Computed values

| formula | symmetry | case | functional | remark | equilibrium activation energy of diffusion by Ru vacancies, from its most stable site (Ru-rich) [eV] | equilibrium activation energy of diffusion by Al vacancies, from its most stable site (Ru-rich) [eV] | equilibrium activation energy of diffusion by Ru vacancies, from its most stable site (Al-rich) [eV] | equilibrium activation energy of diffusion by Al vacancies, from its most stable site (Al-rich) [eV] |
|---|---|---|---|---|---|---|---|---|
| cubic RuAl (ruthenium aluminide) | Pm-3m, no. 221 | Ta solute, rich conditions defined by equilibrium with the elemental solids or by vacancy formation energies falling to zero, other intermetallic or compound phases disregarded | r2SCAN meta-GGA | this method missed its lab check; this route is in doubt | 6.22 | 6.67 | 2.29 | 8.43 |